First-principles data

## α-cristobalite SiO2(101) with 4.9 single silanols per nm², C atom (in C5HCuF6O2; bonded to H and 2 C) of the adsorbed product of the step O-H* + Cu(hfac)2 → O-Cu(hfac)* + Hhfac, coverage 0.61 per nm²
HSE06 ΔSCF on r²SCAN+rVV10 geometries results
remark: not checked against measurements; the product may have lower forms
core-level C 1s binding-energy shift (relative to C bonded to 4 H in gaseous CH4): 0.42 eV

## H_fcc/Ru(0001) at θ_H = 1, C atom (in C16H40N4Ta, which has no bond to the surface; bonded to 2 H, N and C; one of 6 alike) of reacted Ta(NtBu)(NEt2)3 (turned into C16H40N4Ta (with H from the slab, with no bond to the surface)), areal coverage of 0.63 per square nanometer
PBEsol ΔSCF on r²SCAN+rVV10 geometries results
remark: not checked against measurements; other products may be lower; the hole is probably overscreened in this small cell; a charge-transfer final state, so the main line may lie higher
core-level C 1s binding-energy shift (relative to C bonded to 2 H, N and C in gaseous Ta(NtBu)(NEt2)3, a mean over 6 such atoms, after adding the adsorbate-free surface's work function): 1.11 eV

## bare W(110), C atom (in C8H24N4Ta; bonded to 3 H and N; C-N 1.47 Å; one of 6 alike) of reacted Ta(NMe2)5 (split into C8H24N4Ta (on W) and C2H6N (on W)), coverage 0.88 per nm²
RPBE ΔSCF on r²SCAN+rVV10 geometries results
remark: not checked against measurements; other products may be lower
core-level C 1s binding-energy shift (relative to C bonded to 3 H and N in gaseous Ta(NMe2)5, after adding the adsorbate-free surface's work function): -0.62 eV

## pristine monoclinic HfO$_{2}$(001), C atom (bonded to 3 H and Si; one of 3 alike) of intact adsorbed SiMe3Cl, areal coverage of 0.95 per square nanometer
HSE06 ΔSCF on r²SCAN+rVV10 geometries results
remark: not checked against measurements; the surface is metastable, as it has a lower form; at best metastable, as a reacted form is lower; a bond of the surface opens
core-level C 1s binding-energy shift (relative to C bonded to 3 H and Si in gaseous SiMe3Cl): 0.25 eV

## SiO2 on the polar faces of 4H-SiC, C atom (bonded to 3 Si at 1.79 Å; 2.2 Å from the defect's centre; 3.9 Å into the 4H-SiC from the interface at the Si face (0001) of 4H-SiC) at a Si vacancy with added 2 H (charge -2; 3.4 Å into the 4H-SiC from the interface at the Si face (0001) of 4H-SiC) in a stack
r²SCAN ΔSCF on HSE06 geometries results
remark: atoms' shifts narrowly missed their lab check; one small model of the interface
core-level C 1s binding-energy shift (relative to the same atom without the defect): -2.56 eV

## bixbyite (Ia-3) In$_{2}$O$_{3}$ with a hydroxylated (111) face carrying bridging OH at an areal density of 3.4 nm⁻², C atom (in C12H33HfN4; bonded to 3 H and N; C-N 1.46 Å; one of 3 alike) of reacted Hf(NEtMe)4 (turned into C12H33HfN4 (with H from the slab, on O)), areal coverage of 0.56 per square nanometer
HSE06 ΔSCF on r²SCAN+rVV10 geometries results
remark: not checked against measurements; other products may be lower
core-level C 1s binding-energy shift (relative to C bonded to 3 H and N in gaseous Hf(NEtMe)4, a mean over 4 such atoms): -0.82 eV

## hydroxylated wurtzite ZnO(0001), with 5.6 bridging OH per nm², C atom (in C4H10Al; bonded to 3 H and C; 1.5 Å above the adsorbate-free surface's top heavy atom) of reacted AlEt3 (split into C4H10Al (on O) and C2H5 (on Zn)), coverage 0.92 per nm²
PBEsol ΔSCF on r²SCAN+rVV10 geometries results
remark: not checked against measurements; the slab has an unscreened polarization field; other products may be lower
core-level C 1s binding-energy shift (relative to C bonded to 3 H and C in gaseous AlEt3): -2.25 eV

## baddeleyite (ZrO$_{2}$), C–Y defect pair (CO–YZr), charge -1, on the O site with 4 Zr at 2.15 to 2.27 Å, atom: C with 1 O at 1.57 Å, 3 Zr at 2.09 to 2.32 Å and 1 Y at 2.44 Å, part of the defect
HSE06 ΔSCF on r²SCAN geometries results
remark: such values missed their lab check
core-level C 1s binding-energy shift (relative to interstitial C at charge +4): -10.03 eV

## Ir(111) (clean surface), C atom (bonded to 3 H and C; one of 3 alike) of intact adsorbed dicobalt hexacarbonyl tert-butylacetylene, areal coverage of 0.63 per square nanometer
PBEsol ΔSCF on r²SCAN+rVV10 geometries results
remark: not checked against measurements; partly dissociated, with a bond stretched by over 18%; at best metastable, as a reacted form is lower
core-level C 1s binding-energy shift (relative to C bonded to 3 H and C in gaseous CCTBA, after adding the adsorbate-free surface's work function): -1.43 eV

## OH-terminated MgO(111) with a bridging OH density of 13.1 nm⁻², C atom (bonded to 3 H and N; C-N 1.45 Å; one of 6 alike) of intact adsorbed Hf(NMe2)4, areal coverage of 1.09 per square nanometer
HSE06 ΔSCF on r²SCAN+rVV10 geometries results
remark: not checked against measurements
core-level C 1s binding-energy shift (relative to C bonded to 3 H and N in gaseous Hf(NMe2)4, a mean over 8 such atoms): -1.87 eV

## clean h-La$_{2}$O$_{3}$(0001) surface, C atom (bonded to O and 2 C) of intact adsorbed acetylacetone (enol), areal coverage of 0.83 per square nanometer
HSE06 ΔSCF on r²SCAN+rVV10 geometries results
remark: not checked against measurements; at best metastable, as a reacted form is lower; a little less sure, as it converged slowly
core-level C 1s binding-energy shift (relative to C bonded to O and 2 C in gaseous Hacac, 1.25, 1.43 and 1.50 Å from its heavy neighbours): -2.02 eV

## Mo(110)-(2×1)-O (θ = 1/2, 3-fold hollow sites), C atom (in C13H17HfO; bonded to 3 H and O) of reacted Hf(MeCp)2Me(OMe) (split into C13H17HfO (on Mo and O) and CH3 (on Mo)), areal coverage of 0.55 per square nanometer
PBEsol ΔSCF on r²SCAN+rVV10 geometries results
remark: not checked against measurements; other products may be lower
core-level C 1s binding-energy shift (relative to C bonded to 3 H and O in gaseous Hf(MeCp)2Me(OMe), after adding the adsorbate-free surface's work function): -0.53 eV

## Cu(111) (clean surface), C atom (bonded to 3 H and O; C-O 1.40 Å) of intact adsorbed Al(OMe)3, areal coverage of 1.14 per square nanometer
PBEsol ΔSCF on r²SCAN+rVV10 geometries results
remark: not checked against measurements
core-level C 1s binding-energy shift (relative to C bonded to 3 H and O in gaseous Al(OMe)3, after adding the adsorbate-free surface's work function): -1.60 eV

## bare Al(111), C atom (in C6H14N; bonded to 3 H and C; one of 4 alike) of the adsorbed product of the step SiH3(NiPr2) → SiH3* + NiPr2*, coverage 0.91 per nm²
PBEsol ΔSCF on r²SCAN+rVV10 geometries results
remark: not checked against measurements; the product may have lower forms
core-level C 1s binding-energy shift (relative to C bonded to 3 H and C in gaseous SiH3(NiPr2), after adding the adsorbate-free surface's work function): -1.59 eV

## Co(0001) (clean surface), C atom (bonded to 2 H, N and C; one of 3 alike) of intact adsorbed NEt3, areal coverage of 1.19 per square nanometer
r²SCAN ΔSCF on r²SCAN+rVV10 geometries results
remark: not checked against measurements; the hole is probably overscreened in this small cell
core-level C 1s binding-energy shift (relative to C bonded to 2 H, N and C in gaseous NEt3, after adding the adsorbate-free surface's work function): -0.14 eV
final-state (screening) part of the C 1s shift (relative to C bonded to 2 H, N and C in gaseous NEt3, after adding the adsorbate-free surface's work function): -1.93 eV

## Br-covered Si(100)-p(2×1) with all dimers doubly occupied (one Br per dimer Si), C atom (in C2H6Ga; bonded to 3 H and Ga; one of 2 alike) of reacted GaMe3 (split into C2H6BrGa (with Br from the slab, with no bond to the surface) and CH3 (on Si)), areal coverage of 0.85 per square nanometer
HSE06 ΔSCF on r²SCAN+rVV10 geometries results
remark: not checked against measurements; other products may be lower
core-level C 1s binding-energy shift (relative to C bonded to 3 H and Ga in gaseous GaMe3): -0.51 eV

## β-Si3N4(0001) with 6.0 NH2 and 6.0 NH per nm², C atom (in a molecule with no bond to the surface; bonded to 3 H and C; one of 3 alike) of intact adsorbed (3-aminopropyl)triethoxysilane, coverage 0.67 per nm²
PBEsol ΔSCF on r²SCAN+rVV10 geometries results
remark: not checked against measurements
core-level C 1s binding-energy shift (relative to C bonded to 3 H and C in gaseous APTES): -0.88 eV

## clean AlN(10$\bar{1}$0), C atom (bonded to O and Mo; C-O 1.14 Å, C-Mo 2.06 Å; one of 2 alike) of intact adsorbed Mo(CO)6, areal coverage of 1.08 per square nanometer
PBEsol ΔSCF on r²SCAN+rVV10 geometries results
remark: not checked against measurements; a bond of the surface opens
core-level C 1s binding-energy shift (relative to C bonded to O and Mo in gaseous hexacarbonylmolybdenum): -2.70 eV

## bare cubic TaN(100), distorted, C atom (bonded to 3 H and Si; one of 3 alike) of intact adsorbed SiMe3(OMe), coverage 0.65 per nm²
r²SCAN ΔSCF on r²SCAN+rVV10 geometries results
remark: not checked against measurements; the thin slab distorts; the surface is metastable, as it has a lower form; the slab is probably too thin, so it may be 0.4 eV off; at best metastable, as a reacted form is lower; a charge-transfer final state, so the main line may lie higher
core-level C 1s binding-energy shift (relative to C bonded to 3 H and Si in gaseous SiMe3(OMe), after adding the adsorbate-free surface's work function): -0.36 eV
final-state (screening) part of the C 1s shift (relative to C bonded to 3 H and Si in gaseous SiMe3(OMe), after adding the adsorbate-free surface's work function): -1.55 eV

## TiO$_{2}$(101) (anatase, clean surface), C atom (bonded to 3 H and In; one of 3 alike) of intact adsorbed InMe3, areal coverage of 0.86 per square nanometer
PBEsol ΔSCF on r²SCAN+rVV10 geometries results
remark: not checked against measurements
core-level C 1s binding-energy shift (relative to C bonded to 3 H and In in gaseous InMe3): -1.08 eV

## bare α-Al2O3(0001), C atom (in C2H6N; bonded to 3 H and N; one of 2 alike) of reacted Ta(NMe2)5 (split into C8H24N4Ta (on Al and O) and C2H6N (on Al)), coverage 0.73 per nm²
PBEsol ΔSCF on r²SCAN+rVV10 geometries results
remark: not checked against measurements; other products may be lower
core-level C 1s binding-energy shift (relative to C bonded to 3 H and N in gaseous Ta(NMe2)5): -0.67 eV

## bare Rh(111), C atom (in C5H7CuO2; bonded to O and 2 C; one of 2 alike) of the adsorbed product of the step Cu(acac)2 → Cu(acac)* + acac*, coverage 1.01 per nm²
RPBE ΔSCF on r²SCAN+rVV10 geometries results
remark: not checked against measurements; the product may have lower forms
core-level C 1s binding-energy shift (relative to C bonded to 4 H in gaseous CH4, after adding the adsorbate-free surface's work function): -0.08 eV

## 4H-SiC, Os-for-Si substitution (OsSi), 4H polytype, charge 0, on the Si site with 4 C at 1.89 to 1.90 Å, atom: C with 3 Si at 1.88 Å and 1 Os at 1.99 Å, 2.0 Å from the defect
HSE06 ΔSCF on r²SCAN geometries results
remark: such values missed their lab check
core-level C 1s binding-energy shift (relative to the same site in the perfect crystal): 0.11 eV
core-level C 1s binding-energy shift (relative to the mean over C's sites in the perfect crystal): 0.13 eV

## bare Si0.5Ge0.5(100), with buckled dimers (p(2×2)), C atom (in C2H6N; bonded to 3 H and N; one of 2 alike) of reacted HfCp(NMe2)3 (split into C9H17HfN2 (on Ge) and C2H6N (on Si)), coverage 0.82 per nm²
HSE06 ΔSCF on r²SCAN+rVV10 geometries results
remark: not checked against measurements; one random arrangement of the alloy; other products may be lower
core-level C 1s binding-energy shift (relative to C bonded to 3 H and N in gaseous HfCp(NMe2)3): -0.54 eV

## bare CoSi2(111), ending in a Si-Co-Si trilayer, C atom (bonded to 3 H and N; one of 8 alike) of intact adsorbed Hf(NMe2)4, coverage 0.91 per nm²
PBEsol ΔSCF on r²SCAN+rVV10 geometries results
remark: not checked against measurements
core-level C 1s binding-energy shift (relative to C bonded to 3 H and N in gaseous Hf(NMe2)4, a mean over 8 such atoms, after adding the adsorbate-free surface's work function): -0.29 eV

## gaseous 1-methylcyclopentadiene (MeCpH), C atom (bonded to 2 H and 2 C), free molecule
all-electron r²SCAN ΔSCF on r²SCAN+rVV10 geometries results
core-level C 1s binding-energy shift (relative to C bonded to 4 H in gaseous CH4): -0.12 eV

## (111) surface of platinum with 25% of its fcc hollows occupied by oxygen in a 2×2 superstructure, C atom (in C8H10O2Ru; bonded to O and Ru, and to Pt of the surface; one of 2 alike) of the adsorbed product of the step Ru(dmbd)(CO)3 → Ru(dmbd)(CO)2* + CO* (dmbd = 2,3-dimethylbutadiene), areal coverage of 0.94 per square nanometer
PBEsol ΔSCF on r²SCAN+rVV10 geometries results
remark: not checked against measurements; the program warned about the relaxation's electronic state; the product may have lower forms
core-level C 1s binding-energy shift (relative to C bonded to O and Ru in gaseous Ru(dmbd)(CO)3, after adding the adsorbate-free surface's work function): -1.43 eV

## a-Ta$_{2}$O$_{5}$ with OH coverage of 4.7 nm⁻², C atom (in C4H10AlO; bonded to 3 H and Al) of the adsorbed product of the step O-H* + AlMe2(OiPr) → O-AlMe(OiPr)* + CH4, areal coverage of 0.79 per square nanometer
r²SCAN ΔSCF on r²SCAN+rVV10 geometries results
remark: not checked against measurements; one small patch, and a learned potential made the glass; the surface is metastable, as it has a lower form; the product may have lower forms
core-level C 1s binding-energy shift (relative to C bonded to 3 H and Al in gaseous AlMe2(OiPr)): -1.65 eV
initial-state part of the C 1s shift (relative to C bonded to 3 H and Al in gaseous AlMe2(OiPr)): -0.61 eV
final-state (screening) part of the C 1s shift (relative to C bonded to 3 H and Al in gaseous AlMe2(OiPr)): -1.04 eV

## NH$_{2}$/NH$_{3}$-terminated GaN(0001) (3:1, one adsorbate on each top Ga atom), C atom (in C5HF6O2, which has no bond to the surface; bonded to O and 2 C; one of 2 alike) of reacted hexafluoroacetylacetone (enol) (split into C5HF6O2 (with no bond to the surface) and H (on N)), areal coverage of 0.95 per square nanometer
r²SCAN ΔSCF on r²SCAN+rVV10 geometries results
remark: not checked against measurements; the slab has an unscreened polarization field; other products may be lower
core-level C 1s binding-energy shift (relative to C bonded to O and 2 C in gaseous Hhfac, a mean over 2 such atoms): -3.31 eV
initial-state part of the C 1s shift (relative to C bonded to O and 2 C in gaseous Hhfac, a mean over 2 such atoms): -2.14 eV
final-state (screening) part of the C 1s shift (relative to C bonded to O and 2 C in gaseous Hhfac, a mean over 2 such atoms): -1.17 eV